According to HSE06, the H_i–v_Al complex in theta-Al2O3 (C2/m, #12) (charge 0, spin 1, on the Al site with 4 O at a mean 1.77 Å, about C1 symmetry, nucleus: O with 3 Al at 1.80 to 1.94 Å, 3.05 Å from the atom with the most spin) has an isotropic hyperfine parameter a for ¹⁷O of -25.3 MHz, a ¹⁷O anisotropic HFCC A_aniso (A∥ = A_iso + 2A_aniso) of -41.4 MHz, a ¹⁷O quadrupole coupling constant of -7.12 MHz, a quadrupolar asymmetry parameter η_Q of 0.40, a spin-up minus spin-down electron count in the atom's Voronoi cell of 0.506 electrons and an integrated s spin density inside the atomic PAW sphere of 0.010 electrons. At the DD-PBE0 on HSE06 geometries level, the O_i–Ti_Zr complex in baddeleyite (ZrO2) (charge -1, spin 1/2, about C1 symmetry, nucleus: O with 3 Zr at 2.05 to 2.18 Å, 2.53 Å from the atom with the most spin) (remark: this charge is never the stable one) shows an isotropic hyperfine parameter a for ¹⁷O of -7.32 MHz, a ¹⁷O anisotropic HFCC A_aniso (A∥ = A_iso + 2A_aniso) of -5.97 MHz and a spin-up minus spin-down electron count in the atom's Voronoi cell of 0.033 electrons. At the DD-PBE0 on HSE06 geometries level, the H_i–v_O complex in ZrSiO4 (I4_1/amd, #141) (charge -2, spin 1/2, about C1 symmetry, nucleus: O with 1 Si at 1.62 Å and 2 Zr at 2.19 to 2.21 Å, 3.71 Å from the atom with the most spin) shows an isotropic hyperfine parameter a for ¹⁷O of -6.59 MHz, a ¹⁷O anisotropic HFCC A_aniso (A∥ = A_iso + 2A_aniso) of -2.19 MHz, a ¹⁷O quadrupole coupling constant of -2.79 MHz and a spin-up minus spin-down electron count in the atom's Voronoi cell of 0.037 electrons. According to DD-PBE0 on HSE06 geometries, the N_O–N_O complex in cubic Y2O3 (charge +2, spin 1, about C2 symmetry, nucleus: O with 4 Y at 2.28 to 2.32 Å, 2.92 Å from the atom with the most spin, mean of 2 alike) has an isotropic hyperfine parameter a for ¹⁷O of -2.17 MHz, a ¹⁷O anisotropic HFCC A_aniso (A∥ = A_iso + 2A_aniso) of -1.37 MHz, a ¹⁷O quadrupole coupling constant of -0.90 MHz and a spin-up minus spin-down electron count in the atom's Voronoi cell of 0.015 electrons. According to PBEsol on HSE06 geometries, Al on Si's site next to La on Hf's site in HfSiO4 (I41/amd) (charge -1, spin 1/2, about C1 symmetry, nucleus: O with 1 Si at 1.64 Å and 2 Hf at 2.14 to 2.28 Å, 2.37 Å from the atom with the most spin) has an isotropic hyperfine parameter a for ¹⁷O of -23.3 MHz, a ¹⁷O anisotropic HFCC A_aniso (A∥ = A_iso + 2A_aniso) of -29.0 MHz, a ¹⁷O quadrupole coupling constant of 2.36 MHz and a spin-up minus spin-down electron count in the atom's Voronoi cell of 0.180 electrons. At the PBEsol on HSE06 geometries level, the v_O–Nb_Hf complex in monoclinic HfO2 (charge -1, spin 1, on the O site with 4 Hf at a mean 2.20 Å, about C1 symmetry, nucleus: O with 3 Hf at 2.04 to 2.13 Å, 3.52 Å from the atom with the most spin) shows an isotropic hyperfine parameter a for ¹⁷O of -3.22 MHz, a ¹⁷O anisotropic HFCC A_aniso (A∥ = A_iso + 2A_aniso) of -1.66 MHz and a spin-up minus spin-down electron count in the atom's Voronoi cell of 0.036 electrons. At the PBEsol on HSE06 geometries level, the H_i–Be_Ga complex in monoclinic Ga2O3 (charge +1, spin 1/2, on the Ga site with 4 O at a mean 1.84 Å, about C1 symmetry, nucleus: O with 1 Be at 1.73 Å and 2 Ga at 1.93 to 2.11 Å, with the most spin) shows an isotropic hyperfine parameter a for ¹⁷O of -35.0 MHz, a ¹⁷O anisotropic HFCC A_aniso (A∥ = A_iso + 2A_aniso) of -82.1 MHz, a ¹⁷O quadrupole coupling constant of -5.14 MHz and a spin-up minus spin-down electron count in the atom's Voronoi cell of 0.534 electrons. According to r2SCAN on HSE06 geometries, the v_O–Sc_Hf complex in HfZrO4 (Pc, #7) (polar orthorhombic phase, Hf and Zr in alternate (001) planes, charge +2, spin 1/2, on the O site with 2 Hf and 1 Zr at a mean 2.11 Å, about C1 symmetry, nucleus: O with 1 Hf at 2.09 Å and 2 Zr at 2.10 to 2.16 Å, 2.6 Å from the atom with the most spin) (remark: in a test radical the isotropic part was over 25% off the all-electron value) has an isotropic hyperfine parameter a for ¹⁷O of -8.93 MHz and a ¹⁷O anisotropic HFCC A_aniso (A∥ = A_iso + 2A_aniso) of -8.03 MHz.